Simulation summary

We ran DFT-LDA on LuTe3 (Cmcm, #63) and found that its net magnetic moment is 0.00 μB/atom.
We ran r2SCAN meta-GGA on AcAgBi2 (P4/nmm, #129) and found that its net magnetic moment is 0.00 μB/atom.
When Ca4BeSi2N6 (Fddd, #70) is calculated with r2SCAN meta-GGA, the net magnetic moment is 0.00 μB/atom.
We ran r2SCAN+rVV10 on Li2TlBi2 (I4mm, #107) and found that its net magnetic moment is 0.00 μB/atom.
We ran r2SCAN meta-GGA on HfGeSi (Cmcm) and found that its net magnetic moment is 0.00 μB/atom.
We ran r2SCAN+rVV10 on Rb2SiTe4 (C2/m) and found that its net magnetic moment is 0.00 μB/atom.
We ran r2SCAN meta-GGA on KBeH3 (Pm-3m, #221) and found that its net magnetic moment is 0.00 μB/atom.
We ran r2SCAN+rVV10 on Ba2H2Te (I4/mmm) and found that its net magnetic moment is 0.00 μB/atom.
When antifluorite Be2C is calculated with HSE06 hybrid DFT, the net magnetic moment is 0.00 μB/atom.
We ran r2SCAN meta-GGA on KTlTe3 (Imm2, #44) and found that its net magnetic moment is 0.00 μB/atom.
We ran DFT (PBEsol) on AuNbS2 (P63/mmc, #194) and found that its net magnetic moment is 0.00 μB/atom.
We ran DFT-LDA on LaFe2Ge2 (I4/mmm) and found that its net magnetic moment is 0.00 μB/atom.